First-principles data

- Ba3Ag2In3 in C2/m: r²SCAN spectral width of the indefinite-permittivity range 0.00 eV, avg. Im ε_inter for λ from 800 to 2500 nm 36
- K₄Os₂O₉ in C2: r²SCAN largest sphere-integrated spin magnetisation 0.35 μB, energy change from the most favourable altermagnetic order to the most favourable competing order -1.4 meV per magnetic atom